First-principles data

Formula  Space group  Case  Method  Remark  Result  lab value
B3AsPSb  Cm  -  PBEsol  doubtful  mean electronic relative permittivity 10.55; long-wavelength refractive index (mean over directions) 3.248  -
SrBaO4  Amm2, #38  -  PBEsol  -  mean electronic relative permittivity 3.002; long-wavelength refractive index (mean over directions) 1.733  -
BiAgBaS3  P2_1/m, #11  -  PBEsol  doubtful  mean electronic relative permittivity 8.385; mean lattice thermal conductivity at 300 K 1.091 W/(m K); mean lattice thermal conductivity at 300 K with a single isotope of each element 1.092 W/(m K); long-wavelength refractive index (mean over directions) 2.896  -
Rb2SeCl4IBr  I4mm, #107  +1.2% equibiaxial strain in (110)  r²SCAN+D3(BJ)-ATM  -  mean electronic relative permittivity 3.757; long-wavelength refractive index (mean over directions) 1.938  -
YLaNa2Te4  P2/m, #10  -  r2SCAN  -  mean electronic relative permittivity 6.382; long-wavelength refractive index (mean over directions) 2.526  -
GaAl3Ca2Te8  Pm, #6  -  PBEsol  doubtful  mean electronic relative permittivity 9.249; long-wavelength refractive index (mean over directions) 3.041  -
Zn5S2SeTe2  Cm  -  r2SCAN  -  mean electronic relative permittivity 6.711; long-wavelength refractive index (mean over directions) 2.591  -
ZnGaAlO4  R3m, #160  -  r²SCAN+D3(BJ)  -  mean electronic relative permittivity 3.619; long-wavelength refractive index (mean over directions) 1.902; birefringence (extraordinary less ordinary index) 0.025  -
SrSiAs2  I-42d, #122  -  LDA  doubtful  mean electronic relative permittivity 11.31; long-wavelength refractive index (mean over directions) 3.363  -
barium orthosilicate (Ba2SiO4)  I4/mmm, #139  -  PBEsol  -  mean electronic relative permittivity 4.319; long-wavelength refractive index (mean over directions) 2.078; birefringence (extraordinary less ordinary index) -0.039  Ba2SiO4 (Pnma): refractive index 1.83 (at 589 nm, greatest principal value)
TiAg4Te2S2  C2, #5  -  PBEsol  -  mean electronic relative permittivity 9.850; long-wavelength refractive index (mean over directions) 3.138  -
RbScGeBr5Cl  P1  -  r2SCAN  -  mean electronic relative permittivity 3.415; long-wavelength refractive index (mean over directions) 1.848  -